compound; space group; system; method; remark; T for full site disorder (MLIP-based CE, DFT-scaled) [K]
orthorhombic Tb₃Cu₄Sn₂Ge₂; Immm; pair: Ge Sn; PET-OMat scaled to r2SCAN, in a cluster expansion on structures that the potential relaxed and DFT didn't; or higher; 4000